{"compound": "GaInB2N4", "space_group": "Amm2, No. 38", "system": "[010] axis strained by +3.6%, remaining dimensions unchanged", "method": "r²SCAN+D3(BJ)-ATM", "remark": "without LO-TO splitting", "highest-frequency Γ mode without LO–TO splitting [cm-1]": 925}